1. otherwise clean Si(001)-2×1 with an in-plane strain of +1.5%, reaction H* + H* → H2(g) (recombinative desorption) at the two atoms of one dimer (Si-H and Si-H), cell cross-section 2.44 nm² parallel to the surface: r²SCAN+rVV10 (remark: this method missed its lab check on barriers) activation energy Ea 2.48 eV, reverse barrier from the adsorbed products 0.40 eV